According to PBEsol (partly with r2SCAN force constants) + T-matrix, P_O in alpha-BeO (net charge -1 e) (remark: not checked against measurements; the defect's scattering is probably a little low; a charged defect's resonance can depend on the cell's size; the change in the bonds probably reaches beyond the atoms calculated) has a lowest resonant phonon-scattering frequency (sharp or broad, from the scattering phase shifts) of 6.9 THz.
At the HSE06 (partly with r2SCAN force constants) + T-matrix level, Ir_C in 4H-SiC [P63mc] (4H, C k site, -1 charge state, off-center Ir) (remark: not checked against measurements; the defect's scattering is probably a little low; a charged defect's resonance can depend on the cell's size; from a small supercell, whose images affect the defect strongly) shows a lowest resonant phonon-scattering frequency (sharp or broad, from the scattering phase shifts) of 3.5 THz.
At the r2SCAN + T-matrix level, Cu_Mg in MgO (charge-neutral, 1 unpaired spin) (remark: not checked against measurements; leaves out scattering by the defect's spin or reorientation) shows a lowest resonant phonon-scattering frequency (sharp or broad, from the scattering phase shifts) of 5.5 THz.
At the HSE06 (partly with r2SCAN force constants) + T-matrix level, O_N in AlN (charge state -1, O relaxed off-center) (remark: not checked against measurements; the defect's scattering is probably a little low; a charged defect's resonance can depend on the cell's size) shows a lowest resonant phonon-scattering frequency (sharp or broad, from the scattering phase shifts) of 2.3 THz.